PBEsol+D3(BJ) predicts that PbCaH4 (space group Pmn21) (remark: doubtful: it includes the strain energy of another functional's geometry) has an E_form of -0.12 eV/atom.

r²SCAN gives PtPd5Si3 (space group Amm2) a cell volume per atom of 14.3 Å³/atom.